First-principles data

According to r2SCAN+rVV10, isolated Ru_ad on Cu(100) with a 1/4 ML O adlayer (remark: this method missed its lab check on metal adatoms; functionals disagree on its spin; the added element's arrangement is assumed; one such structure, met by chance) has an adsorption energy of the atom from vacuum, after it has incorporated into or reconstructed the surface of -4.643 eV.